{"formula": "Ga2Mo3O12 (gallium molybdate)", "sg": "Pbcn", "xc": "r2SCAN meta-GGA", "formation energy [eV/atom]": -2.08}
{"formula": "BaCa7Mn15BeP16", "sg": "Cm", "xc": "r2SCAN meta-GGA", "formation energy [eV/atom]": -0.95}
{"formula": "ordered Sr0.5Ca0.5NiBN", "sg": "P4/nmm", "xc": "r2SCAN+rVV10", "formation energy [eV/atom]": -0.93}
{"formula": "Rb2Hf6Ti9C12O6", "sg": "P-31m", "xc": "r2SCAN meta-GGA", "formation energy [eV/atom]": -1.63}
{"formula": "Li2HfSe3", "sg": "C2/m", "xc": "r2SCAN meta-GGA", "formation energy [eV/atom]": -1.53}
{"formula": "Ta2Cu2CS2", "sg": "P-3m1", "xc": "r2SCAN meta-GGA", "formation energy [eV/atom]": -0.52}
{"formula": "CoCd3", "sg": "I4/mmm", "xc": "r2SCAN+rVV10", "formation energy [eV/atom]": 0.23}
{"formula": "BaSc3HfGeN3", "sg": "Cmcm", "xc": "r2SCAN meta-GGA", "formation energy [eV/atom]": -1.61}